At the MACE-MPA-0 (machine-learned potential) level, Au₂Al₃Zn (Pn3̄m) shows a Hill-averaged shear modulus GH of 29.84 GPa, a VRH Young's modulus of 81.00 GPa, an elastic stiffness constant C11 of 122.0 GPa, an elastic stiffness constant C12 of 80.64 GPa, an elastic stiffness constant C44 of 38.19 GPa and a ν_VRH of 0.357.